rev-vdW-DF2 gives a neutral vacant hafnium site (Va$_{\mathrm{Hf}}$) in TiZrHfN$_{3}$ (Imm2) (30-atom cell) a DOS within ~0.4 eV of E$_{F}$ of 0.277 states/eV per atom.
BLYP gives a neutral copper-on-ruthenium antisite (Cu$_{\mathrm{Ru}}$) in Al$_{4}$CuRu (R$\bar{3}$m) (24-atom cell) a DOS within ~0.4 eV of E$_{F}$ of 0.383 states/eV per atom.
PBE predicts that B2 TlMg (Pm$\bar{3}$m) has a DOS within ~0.4 eV of E$_{F}$ of 0.418 states/eV per atom.
PBE predicts that nickel at the gold position (Ni$_{\mathrm{Au}}$) (next to 12 Au) in Au$_{7}$Cu (Fm$\bar{3}$m) (3.57% Ni) has a DOS within ~0.4 eV of E$_{F}$ of 0.371 states/eV per atom.
r2SCAN predicts that Ti$_{2}$Hf$_{3}$N$_{5}$ (R$\bar{3}$m) has a DOS within ~0.4 eV of E$_{F}$ of 0.361 states/eV per atom.
r2SCAN predicts that Sn$_{2}$CuAuNi$_{4}$ (R$\bar{3}$m) has a DOS within ~0.4 eV of E$_{F}$ of 0.506 states/eV per atom.
r²SCAN+D3(BJ)-ATM gives neutral hydrogen at an interstitial site (H$_{\mathrm{i}}$) in Pt$_{3}$S$_{2}$Se$_{4}$ (P$\bar{3}$m1) (36-atom cell) a DOS within ~0.4 eV of E$_{F}$ of 0.206 states/eV per atom.
PBEsol+D3(BJ) gives AgSbI4 (P3m1) (remark: doubtful: the average over energy may be far from the value at the Fermi level itself, and can even change the other way) a DOS within ~0.4 eV of E$_{F}$ of 0.435 states/eV per atom.
r2SCAN gives magnesium at the vanadium position (Mg$_{\mathrm{V}}$) in a sheet of vanadium(III) chloride (VCl$_{3}$) (25% Mg) (remark: doubtful) a DOS within ~0.4 eV of E$_{F}$ of 0.357 states/eV per atom and a spin polarisation near the Fermi level of 100 %.
PBE gives titanium at the hafnium position (Ti$_{\mathrm{Hf}}$) (site 2 of 2) in Zr$_{2}$Hf$_{3}$N$_{5}$ (C2/m) (1 in 9) a DOS within ~0.4 eV of E$_{F}$ of 0.318 states/eV per atom.
PBEsol predicts that Sc substituting for Ti in TiMoAl6 (P4/mmm) (under -1.2% of biaxial strain in the (001) plane, 1 in 4) has a DOS within ~0.4 eV of E$_{F}$ of 0.339 states/eV per atom.
r2SCAN gives the monoclinic niobium ditelluride(010) surface (7.3 Å film) a DOS within ~0.4 eV of E$_{F}$ of 0.489 states/eV per atom.
PBE gives Bi substituting for Sn (next to 4 Sn) in Sn2GeSi (P3m1) (25% Bi) a DOS within ~0.4 eV of E$_{F}$ of 0.363 states/eV per atom.
r2SCAN gives phosphorus at the arsenic position (P$_{\mathrm{As}}$) in NiAgSrAs$_{2}$ (I$\bar{4}$m2) (under +2% of biaxial strain in the (001) plane, 10% P) a DOS within ~0.4 eV of E$_{F}$ of 0.382 states/eV per atom.
PBE gives AlNbHfC (P$\bar{6}$m2) a DOS within ~0.4 eV of E$_{F}$ of 0.324 states/eV per atom.
r²SCAN+rVV10 predicts that a neutral vacant zirconium site (Va$_{\mathrm{Zr}}$) in TiZrS$_{2}$Se$_{2}$ (P$\bar{3}$m1) (24-atom cell) has a DOS within ~0.4 eV of E$_{F}$ of 0.461 states/eV per atom.
LDA gives a substitutional manganese dopant (Mn$_{\mathrm{Ge}}$) (site 1 of 2) in R8 germanium (under +2.4% of biaxial strain in the (0001) plane, 6.25% Mn) a DOS within ~0.4 eV of E$_{F}$ of 0.279 states/eV per atom, a spin polarisation near the Fermi level of 13.98 %, a total spin moment m$_{s}$ of the cell of 3.234 μB and a largest single-site spin moment (m$_{max}$) of 3.784 μB.
LDA predicts that PdIr (P4/mmm) has a DOS within ~0.4 eV of E$_{F}$ of 1.383 states/eV per atom, a Drude plasma energy ħω_p averaged over directions of 7.455 eV, an ω$_{p}$ (basal plane) of 7.560 eV, an ω$_{p}$ ∥ c of 7.241 eV, a ⟨ρλ⟩ (orientational average) of 4.955 10⁻¹⁶ Ω m² and a basal-plane resistivity scaling figure of merit (ρ$_{0λ}$) of 5.001 10⁻¹⁶ Ω m².
r2SCAN gives a neutral silicon-on-iridium antisite (Si$_{\mathrm{Ir}}$) in Ir$_{2}$MgSi (Fm$\bar{3}$m) (32-atom cell) a DOS within ~0.4 eV of E$_{F}$ of 0.254 states/eV per atom.
r²SCAN+SOC gives nitrogen at the oxygen position (N$_{\mathrm{O}}$) (6-fold site) in low-temperature orthorhombic lanthanum cuprate (6.25% N) a DOS within ~0.4 eV of E$_{F}$ of 0.166 states/eV per atom.
rev-vdW-DF2 predicts that bismuth at the molybdenum position (Bi$_{\mathrm{Mo}}$) in MoTiS$_{2}$Te$_{2}$ (P$\bar{6}$m2) (11.1% Bi) has a DOS within ~0.4 eV of E$_{F}$ of 0.581 states/eV per atom.
r2SCAN gives hafnium at the titanium position (Hf$_{\mathrm{Ti}}$) in CrTiC$_{2}$ (R$\bar{3}$m) (1 in 7) (remark: doubtful: the cells may be in different spin or electronic states, so their differences needn't come from the stated change) a DOS within ~0.4 eV of E$_{F}$ of 0.436 states/eV per atom.
r²SCAN+rVV10 gives antimony at the arsenic position (Sb$_{\mathrm{As}}$) in pyrite-type palladium diarsenide (1 in 16) a DOS within ~0.4 eV of E$_{F}$ of 0.221 states/eV per atom.
PBE gives α-bismuth a DOS within ~0.4 eV of E$_{F}$ of 0.250 states/eV per atom.